Calculations on Mg7Si8O22(O2) [C2/m] with DFT-HSE06 yield a calculated bandgap energy of 5.68 eV.
Calculations on NaBi2TaO6 [Pa-3, cubic] with DFT-r2SCAN yield a calculated bandgap energy of 3.80 eV.
Calculations on ZnHfO3 [R-3c, rhombohedral] with DFT-HSE06 yield a calculated bandgap energy of 5.28 eV.
Calculations on Na5Pr4Ge4O16F [I-4, tetragonal] with DFT-HSE06 (remark: 4f levels left out) yield a calculated bandgap energy of 5.58 eV.